First-principles data

## Y2NiCoO6 (P21/c)
r²SCAN+U results
shortest Co–O distance: 1.88 Å
shortest Ni–O distance: 2.00 Å
shortest Y–O distance: 2.24 Å

## SrPdIrO6 (P-31c)
r2SCAN results
shortest Ir–O distance: 1.93 Å
shortest Pd–O distance: 1.99 Å
shortest Sr–O distance: 2.51 Å

## La6TeO12 (R-3)
r2SCAN results
shortest Te–O distance: 1.96 Å
shortest La–O distance: 2.33 Å

## sarcopside-type cobalt(II) phosphate
r²SCAN+U results
shortest P–O distance: 1.53 Å
shortest Co–O distance: 2.02 Å

## lithium hydrogen sulfate (LiHSO4) (P21/c)
r²SCAN+rVV10 results
shortest H–O distance: 1.00 Å
shortest S–O distance: 1.44 Å
shortest Li–O distance: 1.86 Å

## neptunium triiodide (NpI3) (Cmcm)
r²SCAN+rVV10 results
shortest Np–I distance: 3.13 Å

## mercury(II) tungstate (HgWO4) (C2/c)
r2SCAN results
shortest W–O distance: 1.74 Å
shortest Hg–O distance: 2.05 Å

## double perovskite Ca2NaIO6
r2SCAN results
shortest I–O distance: 1.88 Å
shortest Na–O distance: 2.27 Å
shortest Ca–O distance: 2.33 Å

## LaNiIrO6 (P312)
r²SCAN+U results
shortest Ir–O distance: 1.92 Å
shortest Ni–O distance: 1.95 Å
shortest La–O distance: 2.43 Å

## MgCu2-type Ni2Yb
r2SCAN results
NN Ni–Ni separation: 2.49 Å
shortest Yb–Ni distance: 2.92 Å

## ordered Cd0.2Zn0.8Te0.8S0.2 (Imm2)
r²SCAN+rVV10 results
shortest Zn–S distance: 2.33 Å
shortest Cd–S distance: 2.57 Å
shortest Zn–Te distance: 2.62 Å

## Cu2CdSiSe2S2 (Fmm2)
r2SCAN results
shortest Si–S distance: 2.16 Å
shortest Cu–S distance: 2.29 Å
shortest Si–Se distance: 2.29 Å
shortest Cd–S distance: 2.58 Å

## Li2B2O8H4 (P21/c)
r²SCAN+rVV10 results
shortest H–O distance: 0.98 Å
shortest B–O distance: 1.44 Å
NN O–O separation: 1.48 Å
shortest Li–O distance: 1.96 Å

## PdO2F2 (P-1)
r²SCAN+rVV10 results
NN O–O separation: 1.28 Å
shortest Pd–O distance: 1.97 Å
shortest Pd–F distance: 2.00 Å

## calcium azide (Ca(N3)2) (Fddd)
r2SCAN results
NN N–N separation: 1.17 Å
shortest Ca–N distance: 2.53 Å

## GaSrAsO (P63mc)
r2SCAN results
shortest Ga–O distance: 1.86 Å
shortest Sr–O distance: 2.44 Å
shortest Ga–As distance: 2.48 Å